| Crystal | Symmetry | System | Theory | Remark | Result |
|---|---|---|---|---|---|
| ordered Mg0.25Cd0.25Zn0.5S | R3m | - | DFT-PBEsol | - | hole effective mass (harmonic mean over directions) 0.502 mₑ; isotropic shear modulus μ (Hill approximation) 23.48 GPa; Hill Young's modulus EH 63.06 GPa; C11 99.57 GPa; C12 51.50 GPa |
| Ba2LaNbO6 | C2/m | - | LC-ωPBE | - | calculated bandgap 10.1 eV |
| Cs2Na3LiBiAs | Pm | - | DFT-PBEsol | - | formation energy from the elements -0.4 eV per atom |
| In2SbBi | I-42d | - | PET-OMAD-S (machine-learned potential) | - | C44 23.92 GPa; Poisson's ratio (Hill) 0.288; longitudinal acoustic velocity (polycrystalline average) 3.069 km s⁻¹; shear sound speed (polycrystalline) 1.675 km s⁻¹; Debye temperature (elastic) 168.2 K |
| ordered K0.5Na0.5TlI2 | P2/m | [100] axis strained by +3%, remaining dimensions unchanged | DFT (r2SCAN) | without LO-TO splitting | highest optical phonon frequency at Γ 121 1/cm |
| ordered Cs0.5K0.5TaO3 | Fm-3m | - | rMS-RPBEl | doubtful: the cell and its end members may not have kept one structure | mixing energy relative to KTaO3 and CsTaO3 in the Pm-3m structure 12.32 meV/atom |
| MnPbAl2 | I4/mmm | - | HISS | without LO-TO splitting | highest optical phonon frequency at Γ 203 1/cm |
| InAl2As3 | Imm2 | at 4 GPa | rMGGAC | doubtful: the run may have ended in a false, metastable or unconverged electronic or spin state | calculated bandgap 1.9 eV |
| scheelite-type RbTcO4 | I41/a | - | PET-OMAD-S (machine-learned potential) | - | K0 20 GPa |
| Na2Pd3Se4 | Fmmm | - | r2SCAN+D3(BJ) | - | formation energy from the elements -0.6 eV per atom |
| Ba2MgIn3 | Cm | (001) biaxial strain, ε = +1.5% | PBEsol+D3(BJ) | - | density of states within about 0.2 eV of the Fermi energy 0.568 states/eV per atom |
| VNi | P2_1/m | - | DFT (r2SCAN) | - | shortest bond length from V to its first coordination sphere 2.441 Å; distance from vanadium to the furthest atom in its first coordination sphere 2.768 Å |